Calculated properties

Q: What does r²SCAN give for an unsaturated bond on a Ge atom bonded to three other Ge atoms, close to the interface of GeO2 on Ge(001) (0.9 Å into the Ge from interface 1, total charge 0, reaction: Ge-H + H2O → Ge-OH + H2) (remark: one path at one site in one model; the products have a lower arrangement; only H's modes are counted; not checked against measurements)?
A: The zero-point correction to the forward barrier (with hydrogen) is -0.158 eV, the zero-point correction to the forward barrier (with deuterium) is -0.112 eV, the zero-point correction to the reverse barrier (with hydrogen) is -0.046 eV, the zero-point correction to the reverse barrier (with deuterium) is -0.032 eV, the zero-point correction to the reaction energy (with hydrogen) is -0.112 eV and the zero-point correction to the reaction energy (with deuterium) is -0.079 eV.

Task: estimate the r²SCAN result for a regular Ga-O bond near the interface of amorphous HfO2 on amorphous InGaZnO4 (1.4 Å into the amorphous InGaZnO4 from interface 1, total charge 0, reaction: among the atoms of Ga-O + HF, a step that breaks Ga-O, In-O, In-O, In-O, In-F, In-O, In-O, Zn-O, Zn-O, O-Hf, O-Hf and Hf-O and forms Ga-F, Ga-O, Ga-O, Ga-O, In-O, In-O, In-O, In-O, Zn-O, O-Hf, Hf-O, Hf-O and Hf-H) (remark: one path at one site in one model; a more direct path may be much lower; may include a change elsewhere in the stack; only H's modes are counted, with one too many at the saddle; not checked against measurements).
Answer: zero-point correction to the forward barrier (with hydrogen) -0.004 eV, zero-point correction to the forward barrier (with deuterium) -0.003 eV, zero-point correction to the reverse barrier (with hydrogen) 0.005 eV, zero-point correction to the reverse barrier (with deuterium) 0.003 eV, zero-point correction to the reaction energy (with hydrogen) -0.009 eV and zero-point correction to the reaction energy (with deuterium) -0.007 eV

Task: estimate the r²SCAN result for an undercoordinated Ge atom (three bonds to Si, one dangling bond) near the boundary between SiO2 and the (001) surface of relaxed Si0.75Ge0.25 (0.5 Å into the Si0.75Ge0.25 from interface 2, total charge 0, reaction: Ge• + H2 → Ge-H + H) (remark: one path at one site in one model; the released atom ends up bonded, not free; the reactants have a lower arrangement; only H's modes are counted, with one too many at the saddle; the same calculation in HSE06 missed its lab check).
Answer: zero-point correction to the forward barrier (with hydrogen) -0.084 eV, zero-point correction to the forward barrier (with deuterium) -0.059 eV, zero-point correction to the reverse barrier (with hydrogen) -0.100 eV, zero-point correction to the reverse barrier (with deuterium) -0.071 eV, zero-point correction to the reaction energy (with hydrogen) 0.016 eV and zero-point correction to the reaction energy (with deuterium) 0.012 eV

Q: What does r²SCAN give for an Si2=N• dangling bond near the Si3N4/polar Al0.25Ga0.75N interfaces (1.8 Å into the amorphous Si3N4 from interface 2, the N face, (000-1), of Al0.25Ga0.75N against Si3N4, total charge 0, reaction: among the atoms of N• + H2, a step that breaks N-H and N-H and forms N-Si, N-H and Si-H) (remark: one path at one site in one model; a more direct path may be much lower; the products have a lower arrangement; only H's modes are counted; not checked against measurements)?
A: The zero-point correction to the forward barrier (with hydrogen) is -0.153 eV, the zero-point correction to the forward barrier (with deuterium) is -0.109 eV, the zero-point correction to the reverse barrier (with hydrogen) is -0.044 eV, the zero-point correction to the reverse barrier (with deuterium) is -0.031 eV, the zero-point correction to the reaction energy (with hydrogen) is -0.109 eV and the zero-point correction to the reaction energy (with deuterium) is -0.077 eV.

Q: What does r²SCAN give for normal O site near the interface of an amorphous HfO2 film on amorphous In3GaZn2O8 (1.7 Å into the amorphous In3GaZn2O8 from interface 1, total charge +1, reaction: O-H → H on another O, sought towards the channel's middle) (remark: one path at one site in one model; the products have a lower arrangement; only H's modes are counted; not checked against measurements)?
A: The zero-point correction to the forward barrier (with hydrogen) is -0.118 eV, the zero-point correction to the forward barrier (with deuterium) is -0.083 eV, the zero-point correction to the reverse barrier (with hydrogen) is -0.145 eV, the zero-point correction to the reverse barrier (with deuterium) is -0.103 eV, the zero-point correction to the reaction energy (with hydrogen) is 0.028 eV and the zero-point correction to the reaction energy (with deuterium) is 0.019 eV.

Q: What does r²SCAN give for a Si dangling bond (backed by three Si, a model of the Pb1 centre) near the interface of SiO2 on Si(001) (0.6 Å into the Si from interface 2, total charge 0, reaction: Si-H + NH3 → Si-NH2 + H2) (remark: one path at one site in one model; an end point may not be fully relaxed; more than one step, with one saddle converged; the path dips below its start; only H's modes are counted; not checked against measurements)?
A: The zero-point correction to the forward barrier (with hydrogen) is -0.175 eV, the zero-point correction to the forward barrier (with deuterium) is -0.124 eV, the zero-point correction to the reverse barrier (with hydrogen) is -0.015 eV, the zero-point correction to the reverse barrier (with deuterium) is -0.011 eV, the zero-point correction to the reaction energy (with hydrogen) is -0.160 eV and the zero-point correction to the reaction energy (with deuterium) is -0.113 eV.

Q: What does r²SCAN give for a regular O atom near the interface of Al2O3 on cation-terminated In0.5Ga0.5As(001) (0.6 Å into the amorphous Al2O3 from interface 2, the lower cation-terminated (001) face of In0.5Ga0.5As against Al2O3, total charge +1, reaction: H in a bond of the channel → H on the interface's O) (remark: one path at one site in one model; the bonds that change differ from those named; only H's modes are counted; not checked against measurements)?
A: The zero-point correction to the forward barrier (with hydrogen) is -0.074 eV, the zero-point correction to the forward barrier (with deuterium) is -0.052 eV, the zero-point correction to the reverse barrier (with hydrogen) is -0.194 eV, the zero-point correction to the reverse barrier (with deuterium) is -0.137 eV, the zero-point correction to the reaction energy (with hydrogen) is 0.120 eV and the zero-point correction to the reaction energy (with deuterium) is 0.085 eV.

Q: What does r²SCAN give for a carbon dangling bond (C on a top-layer Si site, with three C neighbors) near the interface between SiO2 and the polar faces of 4H-SiC (model 4) (0.9 Å into the 4H-SiC from interface 1, the Si face, (0001), of 4H-SiC against SiO2, total charge 0, reaction: C• + H2S → C-SH + H) (remark: one path at one site in one model; the released atom ends up bonded, not free; only H's modes are counted; not checked against measurements)?
A: The zero-point correction to the forward barrier (with hydrogen) is -0.192 eV, the zero-point correction to the forward barrier (with deuterium) is -0.136 eV, the zero-point correction to the reverse barrier (with hydrogen) is -0.179 eV, the zero-point correction to the reverse barrier (with deuterium) is -0.127 eV, the zero-point correction to the reaction energy (with hydrogen) is -0.013 eV and the zero-point correction to the reaction energy (with deuterium) is -0.009 eV.

Q: What does r²SCAN give for oxygen vacancy near the a-Al2O3/a-InGaZnO4 interface (2.4 Å into the amorphous InGaZnO4 from interface 1, total charge 0, reaction: the O vacancy + H2 → 2 H on its cations) (remark: one path at one site in one model; the H2 is bound to the site; may include a change elsewhere in the stack; the start is hardly a minimum; the reactants have a lower arrangement; only H's modes are counted, with one too many at the saddle; not checked against measurements)?
A: The zero-point correction to the forward barrier (with hydrogen) is -0.018 eV, the zero-point correction to the forward barrier (with deuterium) is -0.013 eV, the zero-point correction to the reverse barrier (with hydrogen) is 0.019 eV, the zero-point correction to the reverse barrier (with deuterium) is 0.013 eV, the zero-point correction to the reaction energy (with hydrogen) is -0.037 eV and the zero-point correction to the reaction energy (with deuterium) is -0.026 eV.

Task: estimate the r²SCAN result for an O vacancy near the interface of orthorhombic Hf0.5Zr0.5O2(100) on amorphous SiO2 (0.3 Å into the orthorhombic Hf0.5Zr0.5O2 from interface 1, total charge 0, reaction: the O vacancy + H2 → 2 H on its cations) (remark: one path at one site in one model; the bonds that change differ from those named; the reactants have a lower arrangement; only H's modes are counted; not checked against measurements).
Answer: zero-point correction to the forward barrier (with hydrogen) -0.039 eV, zero-point correction to the forward barrier (with deuterium) -0.028 eV, zero-point correction to the reverse barrier (with hydrogen) -0.100 eV, zero-point correction to the reverse barrier (with deuterium) -0.071 eV, zero-point correction to the reaction energy (with hydrogen) 0.061 eV and zero-point correction to the reaction energy (with deuterium) 0.043 eV

Task: estimate the r²SCAN result for regular In-O bond near the a-SiO2/a-InGaZnO4 interface (1.8 Å into the amorphous InGaZnO4 from interface 1, total charge 0, reaction: In-O + H2 → In-H + H-O) (remark: one path at one site in one model; only H's modes are counted; not checked against measurements).
Answer: zero-point correction to the forward barrier (with hydrogen) -0.041 eV, zero-point correction to the forward barrier (with deuterium) -0.029 eV, zero-point correction to the reverse barrier (with hydrogen) -0.085 eV, zero-point correction to the reverse barrier (with deuterium) -0.060 eV, zero-point correction to the reaction energy (with hydrogen) 0.044 eV and zero-point correction to the reaction energy (with deuterium) 0.031 eV

Task: estimate the r²SCAN result for a Si dangling bond (backed by one Ge, one O and one Si) near the interface of HfO2/SiO2 on Si0.75Ge0.25(001) strained to Si (0.6 Å into the Si0.75Ge0.25 from interface 1, the upper (001) face of Si0.75Ge0.25 against SiO2, total charge +1, reaction: Si-H + H on an anion → bare Si + H2) (remark: one path at one site in one model; the reactants have a lower arrangement; only H's modes are counted, with one too many at the saddle; the same calculation in HSE06 missed its lab check).
Answer: zero-point correction to the forward barrier (with hydrogen) -0.101 eV, zero-point correction to the forward barrier (with deuterium) -0.071 eV, zero-point correction to the reverse barrier (with hydrogen) 0.058 eV, zero-point correction to the reverse barrier (with deuterium) 0.041 eV, zero-point correction to the reaction energy (with hydrogen) -0.159 eV and zero-point correction to the reaction energy (with deuterium) -0.113 eV